Simulation summary

* GaAs, H–Zn defect pair (H_{i}–Zn_{Ga}), charge 0, atom: As with 1 H at 1.52 Å and 3 Ga at 2.46 Å, 1.5 Å from the defect: r²SCAN ΔSCF (remark: such values missed their lab check; one k-point can split like atoms by about 0.3 eV) As 3d core-electron binding energy shift (ΔCEBE) relative to the pristine lattice 0.56 eV, initial-state term of ΔE_B(As 3d) (defective minus perfect crystal) 0.42 eV, final-state relaxation contribution to the As 3d BE shift from the perfect-lattice value 0.14 eV